First-principles data

Task: estimate the DFT (r2SCAN) result for Sn located at the Σ5 (001) twist grain boundary of bcc Mo (solute coverage of one atom per 0.99 nm²) (remark: not checked against measurements).
Answer: free-surface segregation energy from a substitutional site in bulk Mo (negative if bound) (solute at its most stable site on either fracture surface) -2.73 eV